Calculated properties

## one-layer CuInP2Se6 sheet adopting the CuInP2S6 structure, under +1% biaxial strain, homogeneous polarization switching with fixed lattice constants
PBEsol results
remark: not checked against measurements
polarization switching barrier: 83.18 meV per 10-atom cell